DFT results

When MoCl5 adsorbed on a full inhibitor layer of 1-octanethiol (bound by OctSH → C8H17S* + ½ H2; 5.9 per nm²), less one molecule per cell, on clean (110) surface of molybdenum (1.54 nm² periodic slab model) is calculated with r2SCAN+rVV10 (remark: not checked against measurements; it binds more strongly between the inhibitors; the adsorbed precursor is ionized, so this holds only at about one per cell; the reference layer relaxed to a lower form), the molecular adsorption energy (negative if bound) is -1.57 eV.

We ran r²SCAN on a vacancy of N next to interstitial H in beta-Si3N4 [P63/m] (charge +2, on the N site with 3 Si at 1.73 Å) (remark: such values missed their lab check) and found that its initial-state N 1s binding-energy shift from the perfect crystal (one atom 3.0 Å from the defect's centre, the higher in value of 2 sorts there) is 1.84 eV.

When the gas-phase abstraction WH2Cp2 + CH3 → WHCp2 + CH4 is calculated with ωB97X-D3(BJ), the Hirshfeld charge on the W in the first product is 0.20 e, the C-H distance (new bond in the second product) is 1.10 Å, the C-H Mayer bond order (new bond in the second product) is 1.00 and the Hirshfeld charge on the C in the second product is -0.17 e.

When the aqueous cleavage of the Sn-O bond of Sn(CH3)(OH)2-OSn(OH)2CH3 (a cluster model of a tin-oxo resist) by water (3 further explicit waters, in pure water, hydrolysis) is calculated with r2SCAN-D4/SMD//B3LYP-D4 (remark: this method missed its lab check; the metal has fewer neighbors than in many solids, so may react far more easily than its film; the metal may hold too few waters; ωB97M-V's barriers on metals are below measured ones; forms with a further bridge, which can be much lower, were left out), the Gibbs energy barrier at 25 °C (largest rise from the reactants or any minimum reached first) is 15.2 kJ/mol and the log10 of the Eyring rate per bond in s⁻¹ (25 °C, in pure water) is 10.1.

We ran LDA on Pca2_1 HfO2:Mo with 6.25% Mo and 3.12% charge-compensating vacancies, both on the cation sublattice (fully relaxed, single Hf29Mo2O64 SQS) and found that its mean static permittivity (at fixed strain) is 22.5, its static permittivity along the long axis a (at fixed strain) is 21.0, its static permittivity along b (at fixed strain) is 23.8 and its static permittivity along the polar axis c (at fixed strain) is 22.7.

When an intermediate of the gas-phase ligand exchange Co(CH2CHCH2)(CO)3 + Al(CH3)2Cl → CoCl(CO)3 + Al(CH2CHCH2)(CH3)2 (singlet, with both the old and the new bonds) is calculated with PBE0-D3(BJ)//ωB97X-D3(BJ) (remark: not checked against measurements), the enthalpy at 298 K relative to the separated reactants is 1.0 kJ/mol.

We ran r²SCAN on O at the Σ3 [1-10] symmetric tilt grain boundary with (111) boundary plane in bcc W (interstitial segregant, 2.87 atoms/nm² of boundary) and found that its shortest O-W distance is 2.14 Å, its Bader charge of the O solute is -1.29 e and its expansion normal to the boundary, relative to the clean one is 0.06 Å.

We ran r2SCAN+rVV10 on w-AgI with a 180° domain wall on (31-40) (kinked IDB*, kink spacing 3½ cells, migrating by kink motion) (remark: not checked against measurements; a lower form on the path isn't counted) and found that its wall energy is -2.9 mJ/m² and its barrier for the whole wall to move one step is 17.4 mJ/m².

We ran HSE06 on H interstitial in amorphous InGaZnO4 (mean over 12 sites with 1 Ga + 1 Zn around the site, Fermi level at the conduction band minimum, against ½H2) (remark: a learned potential made the glass; not checked against measurements) and found that its formation energy (charge -1, counting only the hydride at -1) is 1.02 eV.

When Sb on the Ga site in zinc-blende GaP (defects of charge +2 at 1 × 10²⁰ cm⁻³, no scattering by free electrons or holes) is calculated with r2SCAN + T-matrix and Boltzmann transport (remark: this method missed its lab check on dopants that give free carriers; the defect's scattering is probably a little low), the lattice thermal conductivity at 300 K (with only the defect's force-constant change) is 82.0 W/(m K).

When the reaction 5 MoO2Br2(g) + 4 Si2Cl6(g) + 17 H2(g) → Mo5Si3(s) + 5 SiBr2Cl2(g) + 14 HCl(g) + 10 H2O(g) is calculated with ωB97M(2) with measured sublimation enthalpies and rev-vdW-DF2's formation energy of the solid (remark: the same calculation in ωB97M-V missed its lab check), the reaction enthalpy at 298 K is -0.65 eV.

We ran scalar-relativistic ωB97M-V on an isolated neutral S–Sn atom pair (lowest-energy electronic solution found, vs. two non-interacting atoms) (remark: not checked against measurements) and found that its interaction energy (0.6 Å apart) is 865.5 eV, its interaction energy (0.7 Å apart) is 519.9 eV, its interaction energy (0.8 Å apart) is 312.7 eV, its interaction energy (0.9 Å apart) is 194.1 eV, its interaction energy (1 Å apart) is 124.8 eV and its interaction energy (1.1 Å apart) is 82.11 eV.

When interstitial Li at the antiphase boundary on (110) in AlAs [F-43m] (after sliding sideways from the ideal structure, charge +1) is calculated with r²SCAN (remark: not checked against measurements), the segregation energy (on the lowest site in the fault, negative if bound) is 0.065 eV and the segregation energy (on the lowest site near the fault, negative if bound) is -0.014 eV.

When the (32-51) twin boundary in hcp Hf is calculated with r2SCAN + Landauer transport (remark: this method missed its lab check), the specific resistance is 1.98 fΩ m², the mean electron reflection probability is 50.5 % and the Landauer conductance per area is 0.2559 ×10¹⁵ S/m².

We ran PBEsol on HSE06 geometries on an N dangling bond (backed by two Si) (charge 0; spin moment 1 μB; 0.2 Å into the Si from the interface; nearest its centre are N at 0.0 Å, Si at 1.7 Å and Si at 1.7 Å) in a stack of nitrided SiO2 on Si(110) (remark: atoms' shifts narrowly missed their lab check; one small model of the interface; the defect has rebonded away from its first site) and found that its initial-state N 1s binding-energy shift caused by the defect (one atom 0.0 Å from the defect's centre) is 0.62 eV, its initial-state Si 2p binding-energy shift caused by the defect (one atom 1.7 Å from the defect's centre, the lower in value of 2 sorts there) is 0.22 eV, its initial-state Si 2p binding-energy shift caused by the defect (one atom 1.7 Å from the defect's centre, the higher in value of 2 sorts there) is 0.34 eV, its initial-state Si 2p binding-energy shift caused by the defect (one atom 1.8 Å from the defect's centre) is 0.52 eV, its initial-state N 1s binding-energy shift caused by the defect (one atom 2.7 Å from the defect's centre) is -0.03 eV and its initial-state O 1s binding-energy shift caused by the defect (mean over 2 atoms 2.8 Å from the defect's centre, the lower in value of 2 sorts there) is 0.12 eV.

When an O atom (bonded to 2 Si at 1.61 Å with an angle of 119°; 1.6 Å into the amorphous SiO2 from the interface) in a stack of SiO2 on GaN(1-100) is calculated with r2SCAN ΔSCF on HSE06 geometries (remark: atoms' shifts narrowly missed their lab check; one small model of the interface), the core-level O 1s binding-energy shift (relative to the mean line inside the amorphous SiO2) is -0.11 eV.

We ran RPBE//rev-vdW-DF2 on HCl adsorbed on Si-terminated PtSi(011) (axes b < a < c) (remark: the same calculation in rev-vdW-DF2 missed its lab check) and found that its adsorption energy (negative if bound) is 0.05 eV.

When Sb on the B site in h-BN is calculated with r2SCAN+rVV10, the Bader charge of the Sb atom (defect charge +2) is 2.53 e, the Bader charge of the Sb atom (defect charge +1) is 1.99 e, the Bader charge of the Sb atom (defect charge 0) is 1.72 e and the Bader charge of the Sb atom (defect charge -2) is 0.94 e.

When the gas-phase reaction ZnHI → ZnI + H is calculated with a collision-limit estimate on r2SCAN-D4//PBE0-D3(BJ) (remark: not checked against measurements), the log10 of an upper bound on the high-pressure rate constant in s⁻¹ (200 °C) is -18.1, the log10 of an upper bound on the high-pressure rate constant in s⁻¹ (300 °C) is -12.1 and the log10 of an upper bound on the high-pressure rate constant in s⁻¹ (400 °C) is -7.8.

We ran r²SCAN on an O-site vacancy in monoclinic HfO2 (O site surrounded by 3 Hf atoms averaging 2.08 Å away, m_tot(q = +2) = 0 μB, m_tot(q = +1) = 1 μB) and found that its mass-weighted displacement ΔQ between the charge states (+2/+1) is 3.62 amu^½ Å and its largest displacement of an atom between the charge states (+2/+1) is 0.21 Å.

When the reaction NiCp(NO)* + H* → Ni(NO)* + CpH* on Ni/Si-terminated NiSi(111) is calculated with RPBE//rev-vdW-DF2 (remark: this method puts whole depositions too far uphill), the reaction energy (each species adsorbed separately) is -0.23 eV.

We ran PBE0-D3(BJ)//ωB97X-D3(BJ) on gaseous Mo(NtBu)2H (name: bis(tert-butylimido)hydridomolybdenum) (remark: not checked against measurements; lacks the spin-orbit correction) and found that its vertical electron affinity is 0.75 eV.

When tricarbonyl(2,3-dimethylbutadiene)ruthenium adsorbed on clean (0001) surface of ruthenium (1.01 nm² supercell, gas pressure 10 Pa) is calculated with transition-state theory on r2SCAN+rVV10, the log10 of the equilibrium fractional coverage by the intact molecule, ignoring reactions (250 °C) is 0.0.

We ran HISS on interstitial H near the interface of amorphous HfO2 on amorphous InGaZn4O7 (3.4 Å into the amorphous InGaZn4O7 from interface 1, bonded to 1 O at charge +1, bonded to 2 Zn at charge -1) (remark: one site in one model; one charge is only metastable; a charge may be bound only by the small cell; the same calculation in HSE06 missed its lab check) and found that its transition level above valence band of amorphous InGaZn4O7 (+1/0) is 6.15 eV.